DFT results

We ran PET-OMAD-S (machine-learned potential) on Cd2Zn3Se2Te3 (R3m) and found that its V/N is 28.1 Å³ per atom.

When Pb2TiZrO6 (Amm2) is calculated with MACE-MPA-0 (machine-learned potential) (remark: doubtful: it relaxed to a cell whose proportions differ from the given one's by over 8%), the V/N is 14.9 Å³ per atom.